DFT results

Compound & Space group & System & Functional & Remark & Mean electron mass [electron masses] \\
\hline
AlGa$_{3}$P$_{4}$ & Amm2, No. 38 & +2% biaxial strain in the (001) plane, other dimensions held & PBEsol+D3 & doubtful & 0.20 \\